{"formula": "cubic Sc2O3", "sg": "Ia-3", "case": "Cl_i migration, path: the lowest for long-range travel, charge +1", "xc": "GGA-PBEsol", "remark": "not checked against measurements", "diffusion barrier [eV]": 1.61}
{"formula": "WN", "sg": "Pm-3m", "case": "Sc migration by the interstitial mechanism", "xc": "optB86b-vdW on r2SCAN geometries", "remark": "not checked against measurements; a structure wasn't relaxed in its final electronic state; a lower path may be missing", "migration energy for three-dimensional diffusion [eV]": 7.22, "highest saddle-point energy along the Sc diffusion path relative to bulk Sc [eV]": 4.45}
{"formula": "Ru2Al3", "sg": "I4/mmm", "case": "platinum diffusion via vacancies, on Ru's site, paired with a vacancy of Ru", "xc": "RPBE on r2SCAN geometries", "remark": "not checked against measurements; an upper bound; activation energies built on it missed their lab check", "in-plane migration barrier, (001) plane [eV]": 3.13, "upper bound on the migration barrier for three-dimensional diffusion [eV]": 6.36, "peak energy of the highest impurity–vacancy exchange step, measured from the most strongly bound impurity–vacancy pair [eV]": 2.79}
{"formula": "diffusion of the pair of substitutional Si and a vacancy on Ni sites along the Σ3 (111)[1-10] symmetric tilt grain boundary in CsCl-type NiAl", "xc": "r²SCAN", "remark": "not checked against measurements; a path might leave an antisite behind; a lower path may exist", "ΔE_m ([1-10]) [eV]": 2.20, "ΔE_m ([11-2]) [eV]": 2.20}